Relaxed structures from a DFT study of Pd at the coincidence interface of Rh(111) with Al-terminated α-Al2O3(0001)

They can include metastable forms and reference structures, such as a clean host or a free molecule. Learned potentials proposed many of the starting structures, and made any amorphous part.

A slab (Al32O48PdRh83), relaxed in r2SCAN with the first 28 atoms held:
164
Lattice="8.0621 4.6547 0 -8.0621 4.6547 0 0 0 35.74" pbc="T T F"
O 1.308 0.843 13.251
O 2.65 3.039 13.251
O 0.077 3.103 13.251
O -2.723 3.17 13.251
O 5.34 3.17 13.251
O -3.954 5.43 13.251
O -1.381 5.367 13.251
O 4.108 5.43 13.251
O 6.681 5.367 13.251
O 1.308 5.497 13.251
O 2.65 7.694 13.251
O 0.077 7.757 13.251
Al -1.342 2.328 13.843
Al -5.373 4.655 13.843
Al 2.689 4.655 13.843
Al -1.342 6.983 13.843
Rh 0.012 1.548 16.164
Rh 2.687 1.564 16.164
Rh -4.019 3.876 16.164
Rh -1.344 3.891 16.164
Rh 1.336 3.872 16.164
Rh 4.043 3.876 16.164
Rh 6.718 3.891 16.164
Rh -2.695 6.199 16.164
Rh 0.012 6.203 16.164
Rh 2.687 6.219 16.164
Rh 5.367 6.199 16.164
Rh 1.336 8.527 16.164
Al 0.001 0.001 6.502
Al -4.03 2.328 6.502
Al 4.032 2.328 6.501
Al 0.001 4.656 6.502
O 2.576 1.532 6.709
O 0.04 1.661 6.709
O 1.42 3.793 6.709
O -1.455 3.859 6.709
O 6.607 3.859 6.709
O -3.991 3.988 6.709
O 4.071 3.988 6.709
O -2.611 6.12 6.709
O 5.451 6.12 6.709
O 2.576 6.186 6.709
O 0.04 6.316 6.709
O 1.42 8.447 6.709
Al -1.342 2.328 7.625
Al -5.373 4.656 7.625
Al 2.689 4.656 7.625
Al -1.342 6.983 7.625
Al 1.345 2.328 7.878
Al -2.686 4.656 7.878
Al 5.376 4.656 7.878
Al 1.345 6.983 7.878
O -1.342 0.876 8.886
O -2.6 3.054 8.886
O -0.085 3.055 8.886
O -5.373 3.204 8.886
O 2.689 3.204 8.886
O -6.631 5.381 8.886
O -4.116 5.382 8.886
O 1.431 5.381 8.886
O 3.946 5.382 8.886
O -1.342 5.531 8.886
O -2.6 7.709 8.886
O -0.085 7.71 8.886
Al 0.001 0.001 9.774
Al -4.03 2.328 9.774
Al 4.032 2.328 9.774
Al 0.001 4.656 9.774
Al -1.342 2.328 10.221
Al -5.373 4.656 10.221
Al 2.689 4.655 10.221
Al -1.342 6.983 10.221
O 0.011 1.448 11.091
O 2.774 1.613 11.091
O -4.02 3.776 11.091
O 4.042 3.776 11.091
O -1.257 3.94 11.091
O 1.25 3.923 11.091
O 6.805 3.941 11.091
O 0.011 6.103 11.091
O -2.781 6.251 11.091
O 2.774 6.268 11.091
O 5.281 6.251 11.091
O 1.25 8.578 11.091
Al 1.345 2.328 12.083
Al -2.686 4.655 12.084
Al 5.376 4.656 12.083
Al 1.345 6.983 12.083
Al 0.001 0.001 12.348
Al -4.03 2.328 12.348
Al 4.033 2.328 12.348
Al 0.001 4.655 12.348
Rh -1.343 0.789 18.323
Rh -5.375 3.116 18.325
Rh -2.677 3.095 18.323
Rh -0.012 3.098 18.325
Rh 2.688 3.116 18.326
Rh -6.708 5.423 18.326
Rh -4.043 5.425 18.325
Rh -1.343 5.443 18.326
Rh 1.354 5.422 18.326
Rh 4.019 5.425 18.323
Rh -2.677 7.749 18.325
Rh -0.012 7.752 18.325
Rh -1.345 2.326 20.513
Rh 1.342 2.327 20.497
Rh 4.03 2.327 20.498
Rh -5.376 4.654 20.515
Rh -2.689 4.654 20.496
Rh -0.001 4.654 20.497
Rh 2.686 4.654 20.514
Rh 5.373 4.654 20.495
Rh 8.061 4.654 20.497
Rh -1.345 6.982 20.515
Rh 1.343 6.981 20.497
Rh 4.03 6.981 20.495
Rh -2.688 1.551 22.708
Rh -0.001 1.55 22.705
Rh 2.687 1.551 22.706
Rh -6.716 3.877 22.712
Rh -4.03 3.879 22.705
Rh -1.345 3.879 22.705
Rh 1.34 3.877 22.711
Rh 4.03 3.879 22.705
Rh 6.719 3.88 22.705
Rh -2.688 6.209 22.712
Rh 0 6.206 22.706
Rh 2.687 6.205 22.705
Rh -1.344 0.776 24.91
Rh 1.343 0.777 24.912
Rh -5.375 3.103 24.911
Rh -2.688 3.103 24.91
Rh 0 3.103 24.911
Rh 2.688 3.103 24.912
Rh 5.374 3.102 24.911
Rh -4.033 5.429 24.913
Rh -1.343 5.43 24.912
Rh 1.344 5.431 24.912
Rh 4.03 5.43 24.91
Rh -0.003 7.757 24.913
Rh -0.008 0.004 27.087
Rh -1.348 2.325 27.089
Rh 1.341 2.33 27.084
Rh -2.688 4.646 27.087
Rh -5.379 4.652 27.09
Rh 0.001 4.651 27.084
Rh 2.693 4.658 27.093
Rh 5.374 4.657 27.083
Rh -4.029 6.98 27.085
Rh -1.349 6.98 27.09
Rh 1.343 6.985 27.084
Rh 4.032 6.98 27.083
Rh 0.02 1.549 29.238
Rh 2.684 1.549 29.239
Rh -4.045 3.9 29.238
Rh -1.335 3.898 29.238
Rh 1.34 3.877 29.241
Rh 4.013 3.858 29.238
Rh -2.69 6.206 29.241
Rh -0.004 6.205 29.239
Rh 2.661 6.201 29.238
Rh -1.333 8.511 29.238
Rh 1.342 8.532 29.241
Pd 5.371 6.204 29.372

A slab (Al32O48PdRh83), relaxed in r2SCAN with the first 28 atoms held:
164
Lattice="8.0621 4.6547 0 -8.0621 4.6547 0 0 0 35.74" pbc="T T F"
O 1.308 0.843 13.251
O 2.65 3.039 13.251
O 0.077 3.103 13.251
O -2.723 3.17 13.251
O 5.34 3.17 13.251
O -3.954 5.43 13.251
O -1.381 5.367 13.251
O 4.108 5.43 13.251
O 6.681 5.367 13.251
O 1.308 5.497 13.251
O 2.65 7.694 13.251
O 0.077 7.757 13.251
Al -1.342 2.328 13.843
Al -5.373 4.655 13.843
Al 2.689 4.655 13.843
Al -1.342 6.983 13.843
Rh 0.012 1.548 16.164
Rh 2.687 1.564 16.164
Rh -4.019 3.876 16.164
Rh -1.344 3.891 16.164
Rh 1.336 3.872 16.164
Rh 4.043 3.876 16.164
Rh 6.718 3.891 16.164
Rh -2.695 6.199 16.164
Rh 0.012 6.203 16.164
Rh 2.687 6.219 16.164
Rh 5.367 6.199 16.164
Rh 1.336 8.527 16.164
Al 0.001 0.001 6.5
Al -4.03 2.328 6.5
Al 4.032 2.328 6.5
Al 0.001 4.656 6.5
O 2.576 1.531 6.707
O 0.04 1.661 6.707
O 1.42 3.793 6.707
O -1.455 3.859 6.707
O 6.607 3.859 6.707
O -3.991 3.988 6.707
O 4.071 3.988 6.707
O -2.611 6.12 6.707
O 5.451 6.12 6.707
O 2.576 6.186 6.707
O 0.039 6.315 6.707
O 1.42 8.447 6.707
Al -1.342 2.328 7.623
Al -5.373 4.655 7.623
Al 2.689 4.655 7.623
Al -1.342 6.983 7.623
Al 1.345 2.328 7.876
Al -2.686 4.655 7.876
Al 5.376 4.655 7.876
Al 1.345 6.983 7.876
O -1.342 0.876 8.885
O -2.6 3.054 8.884
O -0.085 3.055 8.884
O -5.373 3.203 8.884
O 2.689 3.203 8.884
O -6.631 5.381 8.884
O -4.116 5.382 8.884
O 1.431 5.381 8.884
O 3.946 5.382 8.884
O -1.342 5.531 8.884
O -2.6 7.708 8.885
O -0.085 7.709 8.884
Al 0.001 0.001 9.773
Al -4.03 2.328 9.773
Al 4.032 2.328 9.773
Al 0.001 4.655 9.773
Al -1.342 2.328 10.22
Al -5.373 4.655 10.22
Al 2.689 4.655 10.22
Al -1.342 6.983 10.22
O 0.011 1.448 11.09
O 2.774 1.613 11.09
O -4.02 3.776 11.09
O 4.042 3.776 11.09
O -1.257 3.94 11.09
O 1.25 3.923 11.09
O 6.805 3.94 11.091
O 0.011 6.103 11.09
O -2.781 6.251 11.09
O 2.774 6.268 11.09
O 5.281 6.251 11.09
O 1.25 8.578 11.09
Al 1.345 2.328 12.083
Al -2.686 4.655 12.083
Al 5.376 4.655 12.083
Al 1.345 6.983 12.083
Al 0.001 0.001 12.347
Al -4.03 2.328 12.347
Al 4.033 2.328 12.347
Al 0.001 4.655 12.347
Rh -1.342 0.79 18.324
Rh -5.373 3.117 18.322
Rh -2.676 3.096 18.324
Rh -0.011 3.098 18.321
Rh 2.69 3.117 18.324
Rh -6.707 5.423 18.323
Rh -4.042 5.426 18.324
Rh -1.341 5.444 18.324
Rh 1.355 5.423 18.324
Rh 4.02 5.426 18.324
Rh -2.676 7.75 18.322
Rh -0.011 7.753 18.323
Rh 0.001 0.001 20.493
Rh -4.029 2.327 20.497
Rh -1.343 2.329 20.511
Rh 1.344 2.329 20.493
Rh 4.03 2.327 20.497
Rh -5.373 4.655 20.511
Rh -2.686 4.655 20.494
Rh 0.001 4.657 20.497
Rh 2.688 4.655 20.512
Rh 5.374 4.655 20.493
Rh -1.344 6.982 20.511
Rh 1.346 6.982 20.493
Rh -2.684 1.552 22.707
Rh 0.003 1.553 22.7
Rh 2.689 1.553 22.706
Rh -6.716 3.881 22.701
Rh -4.029 3.881 22.703
Rh -1.342 3.88 22.703
Rh 1.346 3.88 22.703
Rh 4.034 3.881 22.703
Rh 6.72 3.881 22.7
Rh -2.684 6.208 22.704
Rh 0.002 6.209 22.706
Rh 2.688 6.208 22.703
Rh -1.356 0.787 24.889
Rh 1.362 0.787 24.889
Rh -5.377 3.109 24.912
Rh -2.686 3.108 24.909
Rh 0.002 3.099 24.912
Rh 2.693 3.109 24.909
Rh 5.384 3.108 24.911
Rh -4.025 5.434 24.909
Rh -1.341 5.43 24.909
Rh 1.348 5.429 24.909
Rh 4.03 5.434 24.909
Rh 0.003 7.742 24.889
Pd 0.003 0.002 27.066
Rh -4.03 2.331 27.085
Rh -1.348 2.341 27.095
Rh 1.355 2.341 27.088
Rh 4.036 2.33 27.086
Rh -5.358 4.658 27.095
Rh -2.684 4.657 27.088
Rh 0.003 4.655 27.085
Rh 2.69 4.657 27.095
Rh 5.364 4.658 27.088
Rh -1.347 6.972 27.095
Rh 1.352 6.973 27.088
Rh -2.679 1.55 29.236
Rh 2.684 1.55 29.236
Rh -4.031 3.883 29.243
Rh -1.343 3.878 29.243
Rh 1.348 3.878 29.243
Rh 4.034 3.883 29.244
Rh -2.683 6.207 29.244
Rh 0.002 6.215 29.236
Rh 2.687 6.207 29.243
Rh 0.001 1.569 29.253
Rh -6.702 3.873 29.253
Rh 6.706 3.872 29.253
